β-Si3N4, complex formed by an O interstitial defect and Hf incorporated on the Si sublattice, charge 0, atom: O with 1 N at 1.49 Å and 1 Hf at 2.03 Å, part of the defect / HSE06 ΔSCF on r²SCAN geometries (remark: such values missed their lab check) / O 1s BE shift referenced to the oxygen-on-nitrogen defect with charge +1 -2.55 eV
ZnEt2 adsorbed on hydroxylated rutile SnO2(110), with 4.7 terminal OH and 4.7 bridging OH per nm², coverage 0.78 per nm², intact / r²SCAN+rVV10 (remark: the gap nearly closes, so it's sensitive to the cell and method; at best metastable, as a reacted form is lower in r2SCAN+rVV10) / smallest interatomic distance between non-bonded adsorbate Zn and surface O atoms 2.60 angstrom / largest change in d(Zn–C) from the free to the adsorbed molecule 0.013 angstrom
bare Ir(111), ordered monolayer of the amine C12H27N (R-NH2 → RNH2*, R = dodecyl), 3.93 molecules per nm², 1 per cell / rev-vdW-DF2 / count of tail torsion angles in the gauche state 0 per cell / avg. no. of bonds to substrate 1 per molecule / distance from the adsorbed molecule's N to the surface Ir it is bonded to 2.18 angstrom
Si(100)-(2×1) surface with all dimers doubly occupied by H (one per dimer atom), one impact of a neutral 50 eV Ar atom, incident at 55° from the normal, on a line that passes 1.74 Å from H 1.4 Å above the top and 0.54 Å from H 1.4 Å above the top, slab at 0 K / r²SCAN molecular dynamics (remark: not checked against measurements; a longer run might end differently; one trajectory, not a mean) / number of substrate bonds left broken 0.00
layered hexagonal (held flat) AlN with Li on 16.7% of the cation sites and P on 16.7% of the cation sites, stress-free, one quasi-random Al32Li8P8N48 cell / DFT-LDA (remark: not checked against measurements) / energy relative to the wurtzite-type (B4) structure 161.0 meV per formula unit
ordered Mg0.5Zn0.5Se (P-4m2), Na interstitial defect, atomically ordered alloy / HSE06 + a hydrogenic model with r²SCAN's band mass (remark: a lower state may be missing; the host's gap may be too narrow; this method missed its lab check) / (+/0) donor level above the valence band 2.90 eV / (+/0) donor level below the conduction band 0.04 eV
baddeleyite-type HfO2, complex formed by Sn incorporated on the Hf sublattice and Nb incorporated on the Hf sublattice, charge -2, spin 1/2, about C1 symmetry, nucleus: Hf with 7 O at 2.04 to 2.25 Å, 3.54 Å from the atom with the most spin / HSE06 hybrid DFT (remark: hardly checked against measurements for such a metal; the isotropic part lacks core polarization) / isotropic hyperfine coupling constant of ¹⁷⁷Hf 6.26 MHz / dipolar ¹⁷⁷Hf hyperfine coupling constant T (A∥ = a_iso + 2T) 0.30 MHz
hydroxyl-covered (0001) face of alpha-Al2O3 bearing 15.3 bridged OH groups per square nanometre, Pt atom (in a molecule with no bond to the surface; bonded to 8 C) of intact adsorbed Pt(MeCp)Me3, adsorbed at an areal density of 0.73/nm² / r²SCAN ΔSCF on r²SCAN+rVV10 geometries (remark: its lab check passed, but had no case like this; its calibration, in a metal, may not carry over; less sure for a transition metal in a compound) / Pt 4f7/2 core ionization energy (relative to the vacuum level of the surface with no adsorbate, calibrated using one experimental peak) 78.27 eV
AlN(10-10), with one OH on each top Al and one H on each top N, reaction O-H* + WF6 → O-WF5* + HF (first ligand exchange), 0.93 nm² cell / r²SCAN+rVV10 (remark: other bonds change too) / zero-point energy correction to the activation energy from the adsorbed state -0.03 eV / change in zero-point energy on adsorption, before reaction 0.04 eV
monoclinic ZrO2 (P21/c), Sc on Zr's site next to Sc on Zr's site, charge -1, spin 1/2, about C1 symmetry, nucleus: O with 2 Sc at 2.15 to 2.19 Å and 1 Zr at 2.24 Å, with the most spin / DD-PBE0 on HSE06 geometries (remark: this charge is never the stable one) / ¹⁷O Fermi contact term -39.5 MHz / ¹⁷O anisotropic hfi parameter (A∥ − a)/2 -124 MHz / nuclear quadrupole coupling constant of ¹⁷O -15.0 MHz / ∫(ρ↑ − ρ↓) dV over the atom's Voronoi cell 0.854 electrons
reaction Ru(acac)2(CO)2* → Ru(acac)2(CO)* + CO* on Ru(0001) precovered with 5.0 O per nm², 1.59 nm² cell, acac: acetylacetonate / harmonic transition-state theory on r²SCAN+rVV10//rev-vdW-DF2 (remark: the same calculation in rev-vdW-DF2 missed its lab check on clean surfaces' barriers; any barrier to entering the layer is left out; may be too fast, as any rise to the separated fragments isn't counted) / log10 of the reactive sticking probability at 300 °C, assuming no blocking by the layer 0.0
α-cristobalite SiO2(101) with 4.9 single silanols per nm², band of the bend of OH bonded to Hf and Si (one mode per cell) at the reacting site before the step O-HfCl3* + MeOH → O-HfCl2(OMe)* + HCl (earlier: HfCl4 binds at O-H and loses Cl as HCl), 1.6 nm² cell / rev-vdW-DF2 (remark: such values missed their lab check in r2SCAN+rVV10) / harmonic normal-mode frequency 1118 cm^-1
amorphous Ga-Zn oxide (Ga:Zn = 1:5), O atom (neighbours Zn at 1.97 Å (which has 4 O), Zn at 2.00 Å (3 O), Zn at 2.06 Å (4 O), Zn at 2.16 Å (4 O); 1.76 Å from the defect) at an O vacancy holding one H (charge -1; as H on metal; the missing O was bonded to 1 Ga and 3 Zn; nearest metals Ga at 1.7 Å, Zn at 1.8 Å, Zn at 2.3 Å, Zn at 2.6 Å and Zn at 3.1 Å) / HSE06 on r²SCAN geometries (remark: such values missed their lab check; a learned potential made the glass; it may ionize in a larger cell; metals trap two of the electrons, and in HSE06 such forms are almost never as stable as charge +1; the sign means little, as η is near 1) / C_Q(¹⁷O) 1.59 MHz / asymmetry parameter of the nuclear quadrupole interaction 0.94
charge-compensated Na-doped tetragonal ZrO2 (P42/nmc) with Na on 6.25% of cation sites and vacancies on 4.69% of O sites, zero stress, one Zr30Na2O61 special quasirandom structure (SQS) / r²SCAN+rVV10 (remark: this method missed its lab check) / average low-frequency dielectric constant at constant strain 34.6 / lowest principal static κ at fixed strain 22.6 / intermediate principal component of the static permittivity tensor (clamped) 38.7 / highest principal static k value at fixed strain 42.6
pre-reactive complex of the gas-phase protonolysis reaction Nb(N(CH3)2)5 + H2O2 -> Nb(N(CH3)2)4(OOH) + HN(CH3)2, singlet spin state / ωB97M-V//ωB97X-D3(BJ) (remark: not checked against measurements) / H(298 K) − ΣH(free reactants, 298 K) -35.2 kJ mol⁻¹
bulk diffusion of Mo in Rh / DFT (PBEsol) (remark: the same calculation in r2SCAN missed its lab check) / energy difference between substitutional Mo and the most stable state of Mo there 0.00 eV / energy of the Mo_Rh–v_Rh pair above the most favourable Mo configuration there 1.97 eV
non-crystalline Hf2Si2O5N2, reaction Si-O + H2 → Si-H + H-O of one molecule with one Si-O bond, at one 1.64 Å bond selected for its low-energy transition state, attacked Si coordinated to 3 O and 1 N, leaving O to 1 Si and 2 Hf at 90° and 138° to that bond / rev-vdW-DF2 on r²SCAN+rVV10 geometries (remark: the same calculation in r2SCAN+rVV10 missed its lab check on reaction energies; a learned potential made the glass; other bonds change too; the search is unsure in glasses with a metal; the attacked bond doesn't fully break) / energy change on reaction, starting from the free gas and the gas-free glass (negative when favoured) 0.98 eV
wurtzite ZnO with 25% Li and 25% Al on the cation sublattice, no applied stress, one quasirandom Zn24Li12Al12O48 supercell, lowest-energy route found for polarity inversion of 48 f.u., path unconstrained / r2SCAN meta-GGA (remark: not checked against measurements) / energy barrier to polarisation reversal, ΔEb 34.1 meV per formula unit
heavily Cd-doped γ-InSe (R3m), [Cd] = 1.1×10²¹ cm⁻³ (6.25% of In sites), bulk layered host, neutral dopants in periodic supercell geometry at the site neighboring 3 Se and 1 In (bottom half of the layer in z), lattice held at undoped r2SCAN+rVV10 values, site sym. 3m, w/o SOC / HSE06 on r²SCAN+rVV10 geometries (remark: not checked against measurements; another form is close in energy, and other methods may prefer it) / rms hole–defect scattering matrix element of the dopant multiplied by supercell volume Ω, for q = 0.37 Å⁻¹ at 0.61 eV from the valence band maximum 190 eV Å³
isolated Ag adatom on Mo(110) under 1.5% biaxial tensile strain / transition-state theory on RPBE with r²SCAN+rVV10's prefactor (remark: not checked against measurements) / k_hop per path along the easiest direction (T = 25 °C) 2.8e+09 s⁻¹ / k_hop per path along the easiest direction (T = 100 °C) 8.4e+09 s⁻¹ / k_hop per path along the easiest direction (T = 250 °C) 2.9e+10 s⁻¹
IrO2 (P4_2/mnm), Co incorporated on the Ir sublattice, element-rich limits at μi = μi(pure element) or where a vacancy formation energy reaches zero, other compounds neglected / optB86b-vdW on r²SCAN geometries (remark: not checked against measurements) / solution energy of Co under Ir-rich conditions, relative to bulk Co -0.45 eV / solution energy of Co under O-rich conditions, relative to bulk Co -3.29 eV
neighbouring Nb_W + P_S defect pair in a free-standing 2H-WS2 monolayer / r²SCAN+rVV10 (remark: not checked against measurements) / Eb for neutral pair from neutral constituents (isolated defects minus complex) 0.00 eV
ordered Ga0.5Al0.5Sb (P-4m2), Ba incorporated on the Al sublattice, ordered structure, atoms exchanged with the bulk elements / rev-vdW-DF2 with HSE06 band edges (remark: not converged with the cell's size; not checked against measurements) / formation energy for EF in the middle of the band gap 0.81 eV / most stable charge state with the Fermi level at midgap -1 e
excess boron atom in a-Al60Ti40, in one cell, at the most stable site, with nearby atoms Al 2.19, Al 2.23, Ti 2.31, Ti 2.32, Al 2.37, Ti 2.38, Ti 2.60 Å away, without zero-point energy / r2SCAN meta-GGA (remark: not checked against measurements; a learned potential made the glass) / E_sol per atom at the most stable site, α-rhombohedral B reference -0.89 eV
Ge(111) with one Cl bonded to every outermost Ge atom, etch step (*Ge)3GeCl + Cl(g) → (*Ge)2GeCl2 + *Ge• (Cl• breaking the Ge-Ge back bond), cell area 1.25 nm² / RPBE//r²SCAN+rVV10 (remark: r2SCAN+rVV10 missed its lab check on barriers; a barrierless path may exist; a lower path may exist; its electronic state is in doubt; semilocal DFT tends to lower or remove radicals' barriers; the saddle may be that of another motion) / activation energy from the adsorbed state 0.56 eV
clean anatase-TiO2(101) slab, surface O atom (bonded to 2 Ti, and to B of the adsorbate; level with the adsorbate-free surface's top heavy atom) beside intact adsorbed BF3, adsorbed at an areal density of 0.86/nm² / r²SCAN+rVV10 / O-Ti bond length (min) 1.89 angstrom / longest O-Ti bond distance 2.00 angstrom / r(O_surf–B_ads) 1.48 angstrom
bare GaN(11-20), reaction PH3(g) → PH2* + H* (dissociative adsorption; PH2 goes to the Ga atom and H to the N atom) at two bonded surface atoms (bare Ga and bare N), simulation cell of area 1.14 nm² / r²SCAN+rVV10 (remark: charges from the smooth valence density) / Bader partial charge q of the N reaction center in the transition state -1.51 e / Bader partial charge q of the Ga reaction center in the transition state 1.49 e / Bader partial charge q of the P reaction center in the transition state 0.75 e / Bader partial charge q of the H reaction center in the transition state 0.20 e
gas-phase protolysis Ir(EtCp)(CO)2 + HI → IrI(CO)2 + EtCpH, EtCpH: 1-ethylcyclopentadiene / ωB97X-D3(BJ) / new Ir–I bond length in the first product 2.52 angstrom / Ir-I Mayer BO (bond formed, product 1) 1.04 / Hirshfeld atomic charge of iridium in product 1 0.05 e / H–C internuclear separation for the new bond in the second-listed product 1.11 angstrom / Mayer bond order (MBO) of the newly formed H–C bond in the second product 0.92
rutile GeO2 (P4_2/mnm), Cu incorporated on the Ge sublattice, total magnetic moment 3 μB for q = 0 and 2 μB for q = -1 / HISS (remark: this method missed its lab check) / (0/−) acceptor level above the valence band 0.97 eV / (0/−) acceptor level below the conduction band 4.07 eV
Mg3CdTe4 (P-43m), Re on Mg's site, an ordered alloy / DD-RSH-CAM / r_min(Re–Te), charge state q = +3 2.55 angstrom / Re dopant offset from the lattice site at q = +3 0.02 angstrom / r_min(Re–Te), charge state q = +2 2.61 angstrom / Re dopant offset from the lattice site at q = +2 0.09 angstrom / r_min(Re–Te), charge state q = +1 2.69 angstrom / Re dopant offset from the lattice site at q = +1 0.01 angstrom
h-BN (P63/mmc), B on N's site next to Mg on B's site, at the measured lattice, charge -1, atom: B with 3 B at 1.62 to 1.87 Å, part of the defect / PBEsol ΔSCF on r²SCAN geometries (remark: such values missed their lab check, which had only other elements) / B 1s XPS chemical shift relative to the defect-free host -3.33 eV
SiC (F-43m), Mg on Si's site at the C core of the Lomer edge dislocation, Burgers vector 1/2⟨110⟩, line along ⟨110⟩, glide plane (001), core structure: 5/7 ring, one defect per 12.3 Å of line / HSE06 on r²SCAN geometries (remark: the same calculation in r2SCAN missed its lab check in Si; the crystal between the cell's cores is strongly sheared) / defect–dislocation interaction energy, attraction counted as positive, Fermi energy 0.34 eV above the valence band edge 1.86 eV / defect–dislocation interaction energy, attraction counted as positive, Fermi energy 2.18 eV above the valence band edge 2.58 eV